Calculated properties

r²SCAN+rVV10 predicts that AcPdScTe3 (P21/m) has a states at the Fermi level of 0.044 per eV per atom. r²SCAN+rVV10 predicts that (NH₄)₂HgCl₄·H₂O (Pbam) has an electrons per atom (filled shells, O 2p) of 5.0, a band centre from the valence band top (filled shells, O 2p) of -4.24 eV, an electrons per atom (filled shells, Cl 3p) of 5.6 and a band centre from the valence band top (filled shells, Cl 3p) of -1.34 eV. r²SCAN+rVV10 gives Pt1 Se4 (P2₁/c) (remark: metallic, and in good metals electrons carry most of the heat) a bulk over shear modulus of 1.95, a longitudinal sound speed of 2.94 km/s, a transverse sound speed of 1.62 km/s, a mean sound speed of 1.81 km/s, a Debye temperature of 190 K and a minimum lattice thermal conductivity of 0.43 W/(m K). r2SCAN meta-GGA gives Ag1 Ga2 Zn1 (P4/mmm) a mean Bader charge (Ag) of -0.24 e, a mean Bader charge (Zn) of 0.20 e and a mean Bader charge (Ga) of 0.02 e. r²SCAN+U gives O14 Pu3 Rb2 Se2 (P1̄) a sizes of spin moments (with spin-orbit coupling, Pu) of 1.55 μB and a net spin moment (with spin-orbit coupling) of 5.61 μB per formula unit. r2SCAN meta-GGA predicts that Au6 Nd3 Sn5 (Pmmn) has a resistivity times mean free path along worst axis of 44.4 ×10⁻¹⁶ Ω m². r2SCAN meta-GGA gives Ni1 Pd2 Te2 (Ibam) (remark: metallic, and in good metals electrons carry most of the heat) an electronic thermal conductivity by Wiedemann Franz at 300 K of 19 W/(m K), a bulk over shear modulus of 3.59, a longitudinal sound speed of 3.78 km/s, a transverse sound speed of 1.70 km/s, a mean sound speed of 1.92 km/s, a Debye temperature of 216 K and a minimum lattice thermal conductivity of 0.57 W/(m K). r²SCAN+U gives Fe5 Mn3 O12 (P1) an energy above hull of 35 meV/atom and a density of 5.03 g/cm³. r2SCAN meta-GGA gives LaY4P5 (Immm) an electrons per atom (filled shells, La 5d) of 2.0, an electrons per atom (filled shells, La 4f) of 0.2, a band centre from the Fermi level (filled shells, La 4f) of -1.46 eV, an electrons per atom (filled shells, Y 4d) of 1.9, an electrons per atom (filled shells, P 3p) of 4.0 and a band centre from the Fermi level (filled shells, P 3p) of -2.03 eV. r²SCAN + SOC gives BiBO3 (Pna21) a valence spin splitting of 11 meV, a conduction spin splitting of 600 meV and a conduction spin splitting coefficient α of 1.8 eV Å. r2SCAN meta-GGA gives LaMgCuGa2 (I-4m2) a resistivity times mean free path along worst axis of 16.1 ×10⁻¹⁶ Ω m². r2SCAN meta-GGA predicts that Au4 Pd5 Ti1 (C2/m) has a volume of 15.9 Å³ per atom. r2SCAN meta-GGA gives Al3 Ge4 Sm2 (Cmce) a colour CIELAB (L*) of 83, a colour CIELAB (a*) of -1, a colour CIELAB (b*) of 1 and a colour CIELAB (C*) of 1. r2SCAN meta-GGA predicts that Sr2PdP2 (C2/m) has a mean Bader charge (Sr) of 1.41 e, a mean Bader charge (Pd) of -0.57 e and a mean Bader charge (P) of -1.13 e. r2SCAN meta-GGA predicts that Au1 Cd2 Li2 (C2/m) has a states at Fermi level with spin-orbit coupling of 0.29 per eV per atom. r2SCAN meta-GGA predicts that Ti6AuGa (Pm-3) has a log moment slope with log volume of 5.85 and a hydrostatic bulk modulus of 130 GPa. r2SCAN meta-GGA gives ordered Zr₀.₅Ti₀.₅Ga (P4/mmm) a states at the Fermi level per eV per atom of its element (Zr 4d) of 0.68, a states at the Fermi level per eV per atom of its element (Ti 3d) of 0.87, a states at the Fermi level per eV per atom of its element (Ga 4s) of 0.027 and a states at the Fermi level per eV per atom of its element (Ga 4p) of 0.16. r2SCAN meta-GGA gives B1 C1 Ni1 Tb1 (P4/nmm) a field gradient Vzz (Ni) of 3.08 ×10²¹ V/m², a field gradient's asymmetry (Ni) of 0.00, a quadrupole coupling size (Ni) of 12.1 MHz, a highest NQR line (Ni) of 6.04 MHz, a field gradient Vzz (B) of -1.63 ×10²¹ V/m² and a field gradient's asymmetry (B) of 0.00. r2SCAN meta-GGA gives YMoSi (Pnma) an interband ε2 (3 eV) of 14 and an interband ε2 (5 eV) of 7.9. r²SCAN+rVV10 gives SrZn3Sb3 (R-3) a bulk modulus of 38 GPa. r2SCAN meta-GGA gives Ti2VAl2 (Amm2) a resistivity times mean free path along worst axis of 40.4 ×10⁻¹⁶ Ω m². r²SCAN + SOC gives Cr2CoB2 (Immm) a magnetic anisotropy constant of 0.39 MJ/m³ and a magnetic anisotropy energy of 0.053 meV per magnetic atom. r2SCAN meta-GGA gives F6 O4 Sr1 Zr3 (Fm3̄m) an electrons per atom (filled shells, Zr 4d) of 1.6, a band centre from the valence band top (filled shells, Zr 4d) of -3.43 eV, an electrons per atom (filled shells, O 2p) of 4.9, a band centre from the valence band top (filled shells, O 2p) of -1.60 eV, an electrons per atom (filled shells, F 2p) of 5.6 and a band centre from the valence band top (filled shells, F 2p) of -3.26 eV. r²SCAN+U predicts that Co1 O6 W1 Zn2 (R3) has a shear modulus of 66.3 GPa, a Young's modulus of 175 GPa, a Poisson ratio of 0.32, a density of 7.26 g/cm³, a hydrostatic bulk modulus of 162 GPa and a universal anisotropy index of 0.19. r²SCAN+U gives Br8 Pb2 Rb1 U1 (P2/m) a magnetisation of 0.074 T. r²SCAN+rVV10 predicts that Au1 Fr1 S3 Si1 (C2/m) has a hole mass (along b) of 1.1 m_e, a hole mass (at 11° from c) of 1.2 m_e and a hole mass (at 11° from the normal to the bc plane) of 1.3 m_e. r²SCAN+rVV10 gives OsBr3Cl2 (P-1) an electron mass (at 2° from [11−1]) of 3.2 m_e, an electron mass (at 17° from [011]) of 12 m_e and an electron mass (at 11° from [1−10]) of 46 m_e. r²SCAN+rVV10 gives Cs3 Np1 Pu3 Te8 (R3̄m) a site moments (Np) of 3.34 μB and a site moments (Pu) of 4.96 μB. r²SCAN+U+rVV10 shifted to the HSE06 gap predicts that Cl8 Ga2 V1 (C2/c) has a refractive index at 589 nm (perpendicular to the bc plane) of 1.78, a refractive index at 589 nm (along b) of 1.81 and a refractive index at 589 nm (along c) of 1.83. r2SCAN meta-GGA gives Ni2 P1 Pt1 (Cmcm) (remark: metallic, and in good metals electrons carry most of the heat) a bulk over shear modulus of 3.21, a longitudinal sound speed of 5.22 km/s, a transverse sound speed of 2.45 km/s, a mean sound speed of 2.76 km/s, a Debye temperature of 360 K and a minimum lattice thermal conductivity of 1.1 W/(m K). r²SCAN+rVV10 predicts that Ga1 Mn1 Sr2 Te5 (Cmc2₁) has a volume of 31.9 Å³ per atom. r2SCAN meta-GGA gives Cu1 Nb3 Rh4 (Pmma) a unscreened plasma energy of free electrons of 3.31 eV, a least unscreened plasma energy over polarisations of 3.12 eV, a lowest plasmon of 11.41 eV, a plasmonic quality −ε1/ε2 at 633 nm of 0.01, a sunlight absorbed by an opaque piece of 36 % and a daylight through a 10 nm film of 14 %.